First-principles data

[Boltzmann equation in r2SCAN] Zn2SrO3 (Cmc2_1), temperature: 300, grain: 20: lattice thermal conductivity (κxx + κyy + κzz)/3 at 300 K (r2SCAN, BTE) = 4.42 W/mK, minimum principal component of κph(300 K) from the BTE at the r²SCAN level = 3.40 W/mK, ratio of maximum to minimum directional lattice thermal conductivity at 300 K from the Boltzmann transport equation with the r2SCAN functional = 1.57, average phonon broadening relative to mode frequency at 300 K from the BTE with the r2SCAN functional = 2.35 %, off-diagonal share of the lattice thermal conductivity at 300 K from r2SCAN Boltzmann transport = 5.70 %, mean phonon thermal conductivity κph at 300 K and 20 nm grain size calculated with the r2SCAN functional = 2.38 W/mK
[r2SCAN+rVV10] Be5Te3Se2 (I-4m2): atomic volume = 20.3 Å³/atom
[r²SCAN] Ag4Cu5 (I4/mmm), (001) face: E_vac − EF = 4.19 eV
[r2SCAN+rVV10] TlSrCl3 (Pnma): atomic volume = 31.2 Å³/atom
[HSE06+D3] Al4GeSb2Te (I-42m): computed electronic band gap = 1.55 eV
[r²SCAN] CrB-type CaSi (Cmcm), (010) face: E_vac − EF = 1.90 eV
[r²SCAN] Sn4PdCo (P4/mmm): mass per unit volume = 8.46 g/cc, ΔE vs. competing phases = 29 meV per atom, cohesive energy of the solid = 3.79 eV/atom, total DOS at the Fermi energy = 0.39 per eV per atom
[r2SCAN+rVV10] In2ZnAg2S5 (Cm): mass per unit volume = 4.82 g/cc, ΔE vs. competing phases = 19 meV per atom, cohesive energy of the solid = 3.49 eV/atom
[Eliashberg theory (on r2SCAN's linear response, with PBEsol's spin-orbit correction)] GaPtLi2 (F-43m): linear specific heat coefficient γel (r2SCAN, incl. any SOC correction) = 4.31 mJ/(mol K²), superconducting transition temperature from anisotropic Eliashberg theory in r2SCAN, including any correction for spin-orbit coupling = 0.4 K, electron-phonon coupling constant λ = 0.426, isotropic Eliashberg Tc (r2SCAN, SOC-corrected where applicable) = 0.4 K, r2SCAN London penetration depth λL in the clean limit, including any SOC correction = 32 nm, clean-limit coherence length (r2SCAN, with any SOC correction) = 2545 nm
[r²SCAN] Pt8Pd (I4/mmm): mass per unit volume = 20.15 g/cc, ΔE vs. competing phases = 5 meV per atom, cohesive energy of the solid = 5.49 eV/atom, total DOS at the Fermi energy = 1.46 per eV per atom
[r²SCAN] Mg3Ni2O6 (C2/m): net magnetic moment μ = 0.00 Bohr magnetons per atom
[r2SCAN+rVV10] LiHgVO4 (P-421m), (001) surface: IP = 7.24 eV
[r²SCAN] Zn3NiTi (P4/nmm): spectral bandwidth of optical hyperbolicity = 0.00 eV, C*ab = 3, CIELAB L* = 77.6, CIELAB a* = 1, CIELAB b* = -2, minimum plasma frequency over polarization directions = 1.75 eV
[r²SCAN] ordered Mg0.25Cd0.25Zn0.5O (I-42m): computed electronic band gap = 1.33 eV
[r²SCAN] Cr5Se8 (C2/m): E_form = -0.79 eV/atom
[r²SCAN] Sc2TeO6 (P321): static εr = 14.6